When the (C<sub>O</sub> + N<sub>O</sub>) complex in beta-gallium sesquioxide (charge -1, on the O site with 3 Ga at 1.84 to 1.94 Å, atom: Ga with 1 C at 1.97 Å and 5 O at 1.97 to 2.25 Å, 2.0 Å from the defect) is calculated with r²SCAN, the ground-state partial charge on gallium from Bader analysis is 1.77 e and the Bader charge difference Δq of Ga (defective minus pristine crystal) is -0.23 e.

When the Li<sub>Ga</sub> defect in gallium mononitride (charge -2, atom: Ga with 4 N at 1.88 to 1.98 Å, 3.1 Å from the defect) is calculated with r²SCAN, the ground-state partial charge on gallium from Bader analysis is 1.61 e and the Bader charge difference Δq of Ga (defective minus pristine crystal) is 0.00 e.

We ran r²SCAN on the S<sub>O</sub> defect in indium gallium zinc oxide in No. 10 (Ga and Zn ordered in rows, charge 0, on the O site with 1 Ga at 1.94 Å and 3 In at 2.21 to 2.23 Å, atom: Ga with 4 O at 1.91 to 1.93 Å and 1 S at 2.23 Å, 2.2 Å from the defect) and found that its ground-state partial charge on gallium from Bader analysis is 1.83 e and its Bader charge difference Δq of Ga (defective minus pristine crystal) is -0.10 e.